Simulation summary

ZrBaSe2S (P4/mmm); r2SCAN+rVV10; hole mass (in the ab plane) 0.78 m_e; hole mass (along c) 1.0 m_e
OsRb2Cl6 (I4/mmm); r2SCAN+rVV10; hole mass (in the ab plane) 1.7 m_e
P5N5Br10 (P-1); r2SCAN+rVV10; hole mass (at 10° from a) 3.1 m_e; hole mass (at 10° from the normal to the ac plane) 14 m_e; hole mass (at 16° from the normal to the ab plane) 15 m_e
Al2Mg2Te2Se3 (P-3m1); r2SCAN+rVV10; hole mass (in the ab plane) 1.2 m_e
CuMgAs (P4/nmm); r2SCAN; hole mass (in the ab plane) 0.18 m_e; hole mass (along c) 0.40 m_e
C10H10O6 (P-1); r2SCAN+rVV10; hole mass (at 20° from c) 6.0 m_e; hole mass (at 18° from [1−11]) 17 m_e; hole mass (at 19° from the normal to the ac plane) 42 m_e
SnTlRbS3 (Cmcm); r2SCAN+rVV10; hole mass (along c) 0.90 m_e; hole mass (along a) 0.91 m_e; hole mass (along b) 19 m_e
C16H14CoN4O2S2 (P-1); r2SCAN+rVV10; hole mass (along a) 1.1 m_e
FePO4 (P6422); r2SCAN+U; hole mass (in the ab plane) 2.6 m_e; hole mass (along c) 3.3 m_e
Sr5Al3F19 (I4/m); r2SCAN; hole mass (along c) 24 m_e
ordered Mg0.5Hg0.5S (P3m1); r2SCAN; hole mass (in the ab plane) 2.2 m_e; hole mass (along c) 1.5 m_e
GaMnFrF6 (Imma); r2SCAN+U; hole mass (along b) 23 m_e
Tl2K2P2S6 (C2/m); r2SCAN+rVV10; hole mass (along b) 0.88 m_e; hole mass (at 3° from a) 1.0 m_e; hole mass (at 3° from the normal to the ab plane) 3.2 m_e
P2O3F4 (pyrophosphoryl fluoride) (Pcca); r2SCAN+rVV10; hole mass (along a) 3.5 m_e; hole mass (along c) 4.3 m_e
Co2CrTi3P6O24 (R3); r2SCAN+U; hole mass (along c) 46 m_e
ordered Cs1.5Rb0.5CdH4 (P-3m1); r2SCAN; hole mass (in the ab plane) 3.7 m_e; hole mass (along c) 0.69 m_e
Ba2SeS (R3m); r2SCAN+rVV10; hole mass (in the ab plane) 1.6 m_e; hole mass (along c) 0.36 m_e
LuO2H2Cl (P2_1/m); r2SCAN+rVV10; hole mass (at 6° from a) 0.79 m_e; hole mass (at 6° from the normal to the ab plane) 3.8 m_e; hole mass (along b) 4.8 m_e
NbBa3As3O (Pnma); r2SCAN+rVV10; hole mass (along c) 0.54 m_e; hole mass (along a) 0.88 m_e; hole mass (along b) 3.1 m_e
CoKO2 (I-42d); r2SCAN+U; hole mass (in the ab plane) 5.7 m_e; hole mass (along c) 4.7 m_e
HfRbF5 (Cmce); r2SCAN; hole mass (along c) 17 m_e; hole mass (along b) 20 m_e
Eu3GaO6 (Cmc21); r2SCAN; hole mass (along a) 2.5 m_e; hole mass (along b) 7.5 m_e; hole mass (along c) 11 m_e
C14H8Cl2N2O2 (P2_1/c); r2SCAN+rVV10; hole mass (along b) 24 m_e
FrKCl2O8 (R-3m); r2SCAN; hole mass (in the ab plane) 25 m_e; hole mass (along c) 21 m_e
K2EuNb5O15 (Pbam); r2SCAN; hole mass (along c) 2.2 m_e; hole mass (along b) 25 m_e; hole mass (along a) 30 m_e
MgSO4 (Pmn21); r2SCAN; hole mass (along a) 2.9 m_e; hole mass (along b) 2.9 m_e; hole mass (along c) 8.5 m_e
InLaBa3Se6 (R-3c); r2SCAN+rVV10; hole mass (in the ab plane) 1.5 m_e; hole mass (along c) 2.5 m_e
Fr2AmCl8 (C2/m); r2SCAN+rVV10; hole mass (at 19° from the normal to the bc plane) 0.82 m_e
CoMgF4 (I4_1md); r2SCAN+U; hole mass (in the ab plane) 15 m_e; hole mass (along c) 21 m_e
Li2Ti2CoIrSi2 (P-4m2); r2SCAN; hole mass (in the ab plane) 1.4 m_e; hole mass (along c) 4.5 m_e
SrRbAsCl6 (P312); r2SCAN+rVV10; hole mass (in the ab plane) 23 m_e; hole mass (along c) 6.1 m_e
BaZrSe3 (barium zirconium selenide) (Pnma); r2SCAN+rVV10; hole mass (along b) 0.64 m_e; hole mass (along a) 0.65 m_e; hole mass (along c) 0.70 m_e